Computed values

H interstitial in an amorphous In-Si mixed oxide (In:Si = 5:1 by moles of metal); r2SCAN (remark: a learned potential made the glass; not checked against measurements; in r2SCAN it would probably ionise first at some sites); σ of the lowest single-hop E$_m$ over sites (H transfer from metal to metal, charge -1) 0.24 eV